ωB97M-V/SMD//B3LYP-D4 with no outer waters gives [VO(NH3)(H2O)4]²⁺ dissolved in water (octahedral, one unpaired electron) an intrinsic atomic orbital charge on V of 1.43 e, an intrinsic atomic orbital charge on the ammonia ligand of 0.28 e, a mean intrinsic atomic orbital charge per water ligand of 0.18 e, an intrinsic atomic orbital charge on the oxo ligand of -0.45 e, an intrinsic atomic orbital charge on the most positive H of 0.453 e and a spin population on V of 1.16.